LDA gives WSTe (space group P-3m1) (P-3m1 order with 15% unlike pairs) (remark: doubtful: it includes the strain energy of another functional's geometry) an energy relative to the P-3m1 order with 10% unlike pairs of 6.754 meV/atom.